Calculated properties

We ran RPBE on diffusion of Cr through the fcc Au lattice (remark: the same calculation in r2SCAN missed its lab check) and found that its relative energy of substitutional Cr, referenced to the most stable Cr state there is 0.00 eV and its energy of the Cr–vacancy complex on Au sites above the most stable Cr configuration there is 0.29 eV.